First-principles data

Calculations on Cu1 Ni2 S5 Te1 in Cm with HISS+SOC (remark: doubtful: it includes the strain energy of another functional's geometry) yield an enthalpy of mixing ΔH_mix from the C2/m end members Ni₂CuTe₆ and Ni₂CuS₆ of 184.3 meV atom⁻¹.